Calculated properties

| formula | symmetry | case | method | remark | result |
|---|---|---|---|---|---|
| InGaZnO4 (amorphous, low density, 4.75 g/cm³) | - | In atom (bonded to 4 O and 1 H; to 5 O without the defect; 1.84 Å from the defect) at an O vacancy holding two H (charge 0; as two H on metals; the missing O was bonded to 2 In and 1 Zn; nearest metals In at 2.1 Å, In at 2.5 Å, Zn at 2.5 Å, Zn at 2.6 Å and Zn at 3.7 Å) | r2SCAN meta-GGA | not checked against measurements; a learned potential made the glass; with the core hole its sign may differ | initial-state In 1s core-level shift (CLS) from the mean In binding energy in the defect-free film 0.10 eV; In 1s binding energy shift without final-state effects, relative to the same atom in the absence of the defect 0.00 eV |
| atomic F on N-precovered Ru(0001) (5.9 N/nm²) | - | surface cell area 1.02 nm² | rev-vdW-DF2 | this method missed its lab check on clean surfaces | surface binding energy of the adsorbate, Eb (negative if bound) -4.02 eV; change in E_ads with respect to the pristine surface (positive = less strongly bound) 0.26 eV |
| gaseous Ti(SiMe3)Cl3⁺ | - | doublet, rearranged, cation of: trichloro(trimethylsilyl)titanium | ωB97X-D3(BJ) | - | zero-point energy 3.191 eV |
| amorphous Si3N4 with 4.3 NH2 and 4.3 NH per nm² | - | reaction N-H* + MoOF4 → N-MoOF3* + HF, 1.16 nm² cell, gas at 10 Pa | transition-state theory on HSE06-D3(BJ)//r2SCAN+rVV10 | not checked against measurements; its edge-sharing tetrahedra may be unusually reactive; one patch of a glass that a learned potential made; the slab has a lower form; with estimated vibrations | Ea,des of the gaseous product at 250 °C (Arrhenius) 0.44 eV; log10 of the first-order rate constant for desorption of the gaseous product in s⁻¹ at 250 °C 10.1 |
| LuOs3B2 | P6/mmm | at the r2SCAN equilibrium geometry | HSE06 + Boltzmann transport with a constant mean free path | the same calculation in r2SCAN missed its lab check; the mean Hall coefficient's sign depends on the scattering that is assumed | ordinary RH at 295 K (H ∥ a, low-field limit, negative if electron-like) -0.577 ×10⁻¹⁰ m³/C; 295 K low-field ordinary Hall coefficient (B along c, electrons negative, holes positive) 0.632 ×10⁻¹⁰ m³/C; direction-averaged ordinary low-field Hall coefficient RH at 295 K (negative for electrons) -0.174 ×10⁻¹⁰ m³/C |
| one Ne atom on free-standing pristine monolayer 1H-TaS2 | - | in its physisorption well | rev-vdW-DF2 | - | absolute height relative to the sheet midplane 4.55 Å; partial charge on Ne (Bader) -0.01 e; minimum Ne(guest)–S(sheet) distance 3.53 Å; maximum displacement d_max of any atom in the sheet 0.01 Å; net spin magnetisation 0.00 Bohr magnetons |
| α-cristobalite SiO2(101) with an F coverage of 4.9 nm⁻² | - | ligand transfer F* + HCl → Cl* + HF, which hands Cl to a top Si atom (originally bonded to 3 O and 1 F), 1.63 nm² surface cell | r2SCAN+rVV10 | - | length of the Cl–Si bond formed in the reaction, in the product geometry 2.01 Å |
| Hf(cyclo[C(CH2)CHCHCHCH]) adsorbed on Si-terminated HfSi(210) (axes b < c < a) | - | - | optB88-vdW//rev-vdW-DF2 | the same calculation in rev-vdW-DF2 missed its lab check | formation energy E_f with respect to solid hafnium and gaseous CH4 and H2 5.10 eV |
| gaseous ScH | - | name: scandium monohydride | ωB97X-D3(BJ) | a ground state's spin is unsure | Hirshfeld charge on Sc 0.23 e; Hirshfeld charge on H -0.23 e |
| the reaction Nb(CH3NCH2)(N(CH3)2)* → Nb(N(CH3)2)* + CH3NCH2* on Si-terminated NbSi2(10-12) | - | - | rev-vdW-DF2 | the saddle has no imaginary mode on a rigid slab | breaking Nb-N bond distance at the TS 3.40 Å; total net Bader charge of the adsorbed species in the TS geometry -0.24 e; ZPE difference between transition state and initial state -0.06 eV |
| outward diffusion of H at the Si-terminated CoSi2(111) surface | - | 2.0 H atoms/nm², from its most stable site up to 2.58 Å deep to that on the surface | rev-vdW-DF2 | not checked against measurements; the thin clean slab is slightly more stable with its upper planes slid | overall ΔE‡ (no ZPE correction) 0.16 eV; zero-point energy (ZPE) contribution to the activation barrier -0.04 eV; prefactor of the rate constant at 300 °C 8.8e+12 s⁻¹ |
| Si0.5Ge0.5(100)-(2×1), with one Cl on each dimer atom, after adsorbing 6.5 O per nm² | - | reaction O(g) → O(surface), 1.23 nm² cell | r2SCAN+rVV10 | this method missed its lab check on metals; a rebuilt layer, which a real surface needn't reach; one random arrangement of the alloy | average reaction energy from zero to this coverage -6.75 eV |